Cs2MoOI5 [I4mm, #107] | HSE (remark: not the ground state) | density: 4.212 g/cm³ | mean distance to the nearest neighbour: 2.851 Å | lattice constant a: 8.308 Å | lattice constant c: 11.56 Å | mean distance from the I site to its first shell of neighbours: 2.825 Å
Sb2TlO4F [C2/m, #12] | GGA-PBEsol | density: 7.799 g/cm³ | mean distance to the nearest neighbour: 2.214 Å | lattice constant a: 10.61 Å | lattice constant b: 3.483 Å | lattice constant c: 6.624 Å | β of the conventional cell: 112.5 °
MgTl2S4 [R-3m, #166] | r2SCAN+D3(BJ) | density: 5.416 g/cm³ | mean distance to the nearest neighbour: 2.506 Å | lattice constant a: 3.949 Å | lattice constant c: 38.23 Å | mean distance from the S site to its first shell of neighbours: 2.569 Å
Al3P2As [P63mc, #186] | r²SCAN | density: 2.829 g/cm³ | mean distance to the nearest neighbour: 2.389 Å | lattice constant a: 3.912 Å | lattice constant c: 19.30 Å | mean distance from the Al site to its 4 nearest neighbours: 2.401 Å
RbRhF6 [R-3m] | r²SCAN | density: 3.900 g/cm³ | lattice constant a: 7.717 Å | lattice constant c: 7.489 Å | mean distance from the Rh site to its 6 nearest neighbours: 1.868 Å
BeCd2SeTe2 [P3m1, #156] | GGA-PBEsol | density: 5.562 g/cm³ | mean distance to the nearest neighbour: 2.572 Å | lattice constant a: 4.272 Å | lattice constant c: 10.73 Å | mean distance from the Be site to its 4 nearest neighbours: 2.493 Å
magnesium telluride [F-43m, #216], -2% uniaxial strain along [110] | r²SCAN | density: 3.770 g/cm³ | mean distance to the nearest neighbour: 2.787 Å | shortest distance from Te to its first shell of neighbours: 2.787 Å | longest distance from Te to its first shell of neighbours: 2.795 Å | mean transverse strain: 0.644 % [experiment: unstrained MgTe (wurtzite, P63mc): density 3.85 g/cm³]
V3Mo3Ge2Si [P-62m, #189] | r²SCAN | density: 7.874 g/cm³ | mean distance to the nearest neighbour: 2.518 Å | lattice constant a: 6.875 Å | lattice constant c: 3.163 Å | mean distance from the V site to its 13 nearest neighbours: 2.826 Å